{"formula": "rhombohedral VMg3O4", "sg": "No. 166", "xc": "Boltzmann equation in r2SCAN+U", "remark": "without scattering by spins", "κL,max/κL,min at 300 K from the r²SCAN+U phonon BTE": 1.53, "smallest principal value of the lattice thermal conductivity tensor at 300 K from the Boltzmann transport equation with r²SCAN+U [W/(m K)]": 21.30, "average lattice thermal conductivity at 300 K (r2SCAN+U) [W/(m K)]": 28.8}